Calculated properties

Within hybrid DFT (HSE06), the (11-20) face of rhombohedral ClCuGaP (space group R3m) (d_slab = 7.7 Å) is found to have a calculated VBM–CBM gap of 2.87 eV.
Within HSEsol, a sheet of PbS is found to have a conduction band minimum below the vacuum level of 2.80 eV.
An ultrathin sheet of monoclinic HfS4Sn (space group C2/m) (thickness of 2 layers) was studied in PBE+D3(BJ), where its cleavage energy Ecl equals 0.36 J m⁻².
A Zn-for-In substitution (site 2 of 2) in bixbyite In2O3 (sublattice concentration 1/16) was studied in DFT (LDA), where its net spin magnetization integrated over the cell equals 1 μB and its max. atomic spin moment ms equals 0.107 μB.